Calculated properties

Within ωB97X-D3(BJ), gaseous WF(OH)⁻ (quartet, anion of: fluoro(hydroxo)tungsten) is found to have a zero-point energy of 0.359 eV.

gaseous CuI2⁺ (triplet, cation of: copper diiodide) was studied in ωB97X-D3(BJ) (remark: a ground state's spin is unsure), where its zero-point energy equals 0.030 eV.

gaseous TaF5(NCMe)⁺ (doublet, rearranged, cation of: (acetonitrile)pentafluorotantalum) was studied in ωB97X-D3(BJ), where its zero-point energy equals 1.594 eV.

gaseous In(CH2Ph)Cl2⁺ (doublet, cation of: (benzyl)dichloroindium) was studied in ωB97X-D3(BJ), where its zero-point energy equals 3.284 eV.

gaseous PbOCl2 (name: dichlorooxolead) was studied in ωB97X-D3(BJ), where its zero-point energy equals 0.110 eV.

gaseous Co(EtCp)⁺ (quartet, cation of: (ethylcyclopentadienyl)cobalt) was studied in ωB97X-D3(BJ), where its zero-point energy equals 3.827 eV.

gaseous Fe(PF3) (name: (trifluorophosphine)iron) was studied in ωB97X-D3(BJ) (remark: a ground state's spin is unsure), where its zero-point energy equals 0.265 eV, its lowest harmonic wavenumber equals 101 cm-1 and its highest harmonic wavenumber equals 888 cm-1.

Within ωB97X-D3(BJ), gaseous TaF(NH2)⁻ (triplet, anion of: amidofluorotantalum) (remark: a ground state's spin is unsure) is found to have a zero-point energy of 0.658 eV, a lowest harmonic wavenumber of 63 cm-1 and a highest harmonic wavenumber of 3661 cm-1.

gaseous ReO3Me⁺ (doublet, rearranged, cation of: methyltrioxorhenium) was studied in ωB97X-D3(BJ), where its zero-point energy equals 1.320 eV, its lowest harmonic wavenumber equals 29 cm-1 and its highest harmonic wavenumber equals 3218 cm-1.

Within ωB97X-D3(BJ), gaseous MoCl3(NH2)⁺ (doublet, cation of: amidotrichloromolybdenum) is found to have a zero-point energy of 0.813 eV, a lowest harmonic wavenumber of 49 cm-1 and a highest harmonic wavenumber of 3580 cm-1.

gaseous TiCl3(OiPr)⁻ (doublet, anion of: trichloro(isopropoxo)titanium) was studied in ωB97X-D3(BJ), where its zero-point energy equals 2.775 eV.

Within ωB97X-D3(BJ), gaseous Si(nPr)⁺ (singlet, cation of: propylsilicon) is found to have a zero-point energy of 2.508 eV.

Within ωB97X-D3(BJ), gaseous Ru(Me-amd)2(CO)2⁻ (doublet, anion of: dicarbonylbis(N,N'-dimethylacetamidinato)ruthenium) is found to have a zero-point energy of 7.570 eV.

gaseous Sn(NCO)4⁻ (doublet, anion of: tetrakis(isocyanato)tin) was studied in ωB97X-D3(BJ), where its zero-point energy equals 1.402 eV.

gaseous Zn(OH)(iPr-amd) (name: (N,N'-diisopropylacetamidinato)(hydroxo)zinc) was studied in ωB97X-D3(BJ), where its zero-point energy equals 7.035 eV.

Within ωB97X-D3(BJ), gaseous CoMe2 (name: dimethylcobalt) is found to have a zero-point energy of 1.882 eV.

gaseous CHFBrI⁺ (doublet, rearranged, cation of: bromofluoroiodomethane) was studied in ωB97X-D3(BJ), where its zero-point energy equals 0.548 eV, its lowest harmonic wavenumber equals 158 cm-1 and its highest harmonic wavenumber equals 3189 cm-1.

gaseous SbFBr2 (name: dibromofluoroantimony) was studied in ωB97X-D3(BJ), where its zero-point energy equals 0.099 eV.

gaseous CH2ClCH2Cl (name: 1,2-dichloroethane) was studied in ωB97X-D3(BJ), where its zero-point energy equals 1.603 eV, its lowest harmonic wavenumber equals 120 cm-1 and its highest harmonic wavenumber equals 3201 cm-1.

gaseous InMe(NCO)⁻ (singlet, anion of: (isocyanato)(methyl)indium) was studied in ωB97X-D3(BJ), where its zero-point energy equals 1.249 eV, its lowest harmonic wavenumber equals 18 cm-1 and its highest harmonic wavenumber equals 3090 cm-1.

Within ωB97X-D3(BJ), gaseous MoCl(OMe)⁺ (quartet, cation of: chloro(methoxo)molybdenum) is found to have a zero-point energy of 1.179 eV, a lowest harmonic wavenumber of 42 cm-1 and a highest harmonic wavenumber of 3200 cm-1.

Within ωB97X-D3(BJ), gaseous GeH(OMe)⁺ (doublet, cation of: hydrido(methoxo)germanium) is found to have a zero-point energy of 1.306 eV, a lowest harmonic wavenumber of 53 cm-1 and a highest harmonic wavenumber of 3208 cm-1.

gaseous TaCl4(acac)⁻ (doublet, anion of: (acetylacetonato)tetrachlorotantalum) was studied in ωB97X-D3(BJ), where its zero-point energy equals 3.175 eV.

Within ωB97X-D3(BJ), gaseous Mn(OAc)2 (name: bis(acetato)manganese) is found to have a zero-point energy of 2.797 eV.